According to TASK on r2SCAN geometries, GaAs (F-43m) with Mg on 1.56% of the Ga sites (3.4×10²⁰ cm⁻³) (periodic array of neutral dopants, at the undoped r2SCAN lattice, no spin-orbit coupling) (remark: not checked against measurements) has a doped-to-undoped band velocity ratio at the Fermi surface, corrected for supercell band folding of 0.96, a spectral weight of the band crossing EF after unfolding of 96 %, a Mg character of the band at the Fermi surface of 0.3 % and a pre-doping band weight on the replaced atom at EF of 0.4 %.
At the HSE06 hybrid DFT level, migration of the Al interstitial in 4H-SiC (P63mc) (path: the lowest for long-range travel within one plane, charge +3) (remark: not checked against measurements) shows a migration barrier Em of 2.48 eV, a migration volume (positive if pressure raises the barrier) of 1.4 Å³, a ∂Em/∂ε_biax in the (001) plane, tensile strain positive of 74 meV/%, a smallest signed change in migration barrier per unit tensile strain over all orientations, uniaxial stress along [100] of -1 meV/% and a maximum strain derivative of the migration barrier over orientations, uniaxial stress along [100] (tensile strain positive) of 64 meV/%.
According to ωB97M-V//ωB97X-D3(BJ), the gas-phase ligand exchange Mo(N(CH3)2)4 + BH3 → MoH(N(CH3)2)3 + BH2N(CH3)2 (remark: not checked against measurements) has a TS enthalpy at 298 K vs. separated reactants (triplet path, step 2 of 2) of -86.7 kJ/mol.
At the ωB97M-V/SMD//B3LYP-D4 with 12 explicit outer waters level, [Ru(OH)(H2O)5]⁺ dissolved in water (octahedral, singlet) shows an average total charge on the outer waters (IAO analysis) of 0.22 e.
According to r2SCAN+rVV10, an adatom of Au on free-standing monolayer MoS2 (2H) under 2% biaxial compression (remark: not checked against measurements) has a formation enthalpy of the neutral defect with respect to fcc Au of 2.78 eV.
According to HSE06 on r2SCAN geometries, an O atom (neighbours Zn at 1.99 Å (which has 4 O), Zn at 2.01 Å (3 O), Zn at 2.05 Å (4 O), In at 2.12 Å (5 O); 2.96 Å from the defect) at an O vacancy holding one H (charge -1; as H on metal; the missing O was bonded to 4 Zn; nearest metals Zn at 1.8 Å, Zn at 1.9 Å, Zn at 2.1 Å, Zn at 2.7 Å and Zn at 3.1 Å) in In-Zn-O in the amorphous phase (In:Zn at. ratio 1:5) (remark: such values missed their lab check; a learned potential made the glass; it may ionize in a larger cell; metals trap two of the electrons, and in HSE06 such forms are almost never as stable as charge +1; the sign means little, as η is near 1) has a ¹⁷O quadrupolar coupling constant C_Q of -1.04 MHz and an asymmetry ηQ of the quadrupole coupling tensor of 0.97.
According to transition-state theory on rev-vdW-DF2//r2SCAN+rVV10, the reaction [C6H6N]* + HfCl4 → Cl* + [C6H6N]HfCl3 at a full inhibitor layer of aniline (bound by aniline + OH* → C6H6N* + H2O; 2.7 per nm²) on native oxide of molybdenum, modeled as amorphous MoO3 with 4.1 OH per nm² (1.46 nm² cell, gas at 10 Pa) (remark: not checked against measurements; from a constrained structure, not a true saddle; one patch of a glass that a learned potential made; the products lie above the transition state; with estimated vibrations) has a log₁₀ of the net reaction rate per surface site (s⁻¹) at 150 °C, side reactions ignored of -7.2, a log₁₀ of the net reaction rate per surface site (s⁻¹) at 250 °C, side reactions ignored of -5.9 and a log₁₀ of the net reaction rate per surface site (s⁻¹) at 350 °C, side reactions ignored of -5.1.
According to r2SCAN+rVV10, the etch step *In + *OH + HF(g) → *In-F + H2O(g) (HF turning OH into H2O, with its F going to In; once the site has reacted with 1 HF) on bare amorphous InGaZnO4 (1.16 nm² cell) (remark: not checked against measurements; one patch of a glass that a learned potential made) has a pre-reaction adsorption energy, negative for a bound state of -0.50 eV, an E_rxn, isolated reactants to isolated products of -0.04 eV, an energy of the adsorbed products relative to the separated reactants, before desorption of -0.41 eV and an E_des(product) of 0.37 eV.
According to vdW-DF2, the WF6 adsorption complex on clean Ta(110) (coverage 0.81 per nm², intact) (remark: at best metastable, as a reacted form is lower in r2SCAN+rVV10) has a d_min(F_ads-Ta_surf) of 2.15 Å.
At the r2SCAN meta-GGA level, N_O in amorphous In-Zn oxide (In:Zn = 1:2) (at an O site originally bonded to Zn at 2.02 Å, Zn at 2.04 Å, In at 2.09 Å, In at 2.16 Å) (remark: a learned potential made the glass; not checked against measurements, and a related check on crystals missed; a single hole may be bound too weakly; one site in one model) shows a (+1/0) charge transition level below the CBM of 0.31 eV and a (+1/0) charge transition level above the VBM of 0.65 eV.
According to ωB97M-V//ωB97X-D3(BJ), the Mo(CO)3⁺ + C2H4 dissociation channel of isolated Mo(C2H4)(CO)3⁺ (remark: not checked against measurements; far from the other functionals) has an energy change on dissociation at 0 K of 1.71 eV.
At the HSE06 hybrid DFT level, a Ga dangling bond (backed by three As) with added H near the interface of HfO2 on GaAs(110) (0.9 Å into the GaAs from interface 1, the upper (110) face of GaAs against HfO2) (remark: one site in one model; a lower structure may be missing; not checked against measurements) shows a passivation energy referenced to molecular H2 (negative = exothermic, EF at mid-gap of GaAs) of -0.42 eV.
According to GGA-PBEsol, Au_Cu at the 60° 1/2⟨110⟩ dislocation in Cu (Fm-3m) (Burgers vector 1/2⟨110⟩, line along ⟨110⟩, glide plane (111), one defect per 7.6 Å of line) has an Au nearest-neighbour distance at the dislocation core of 2.53 Å, a Löwdin atomic charge of Au at the dislocation core of 0.13 e, a distance r from the core center, most stable site of 3.5 Å and an excess Voronoi cell volume at its preferred segregation site in the solute-free core of 5.9 %.
According to PBE0-D3(BJ), gaseous LaCl3(C2H4) has a dipole moment μ of 2.57 D, a HOMO energy, E_HOMO of -8.64 eV, a computed ε_LUMO − ε_HOMO of 6.17 eV, a zero-point vibrational energy (ZPVE) of 144.6 kJ/mol, a molar entropy under standard conditions of pressure, 298 K of 465 J/(mol K) and a harmonic wavenumber of the most intense infrared absorption of 317 cm-1.
According to HISS, near-interfacial V_O defect with one N atom added, a-HfO2 on a-In3GaZn2O8 (0.0 Å into the amorphous HfO2 from interface 2) (remark: one site in one model; includes a wider rearrangement of the stack; a lower structure may be missing; not checked against measurements) has a dissociation energy for release of a free N atom, defect charge q = +2 in both initial and final states of 2.20 eV, a dissociation energy for release of a free N atom, EF = E_VBM of a-In3GaZn2O8 of 5.61 eV, a binding energy with respect to atomic N (positive = exothermic binding) at EF = EV + Eg/2 of amorphous In3GaZn2O8 of 2.43 eV and an Eb(N) at EF = EC of a-In3GaZn2O8 (vs. free N atom, Eb > 0 means bound) of 3.82 eV.
At the rev-vdW-DF2//r2SCAN+rVV10 level, the reaction O(surface) + F2(g) → 2 F(surface) + 1/2 O2(g) on F-substituted, initially bare wurtzite ZnO(10-10) (6.0 O nm⁻² removed, 2 F added per O removed) (1.34 nm² cell) (remark: not checked against measurements) shows an average reaction energy from zero to this coverage of -4.50 eV.